compound & space group & theory & calculated smallest direct band-gap energy E_g,dir [eV] & calculated E_g (with SOC) [eV] & crystal density [g cm⁻³] & ΔE vs. competing phases [meV/atom] \\
\hline
Sn₂Ti₃O₁₀ & #35 & DFT-HSE06 & 3.46 & 3.46 & 5.45 & 46 \\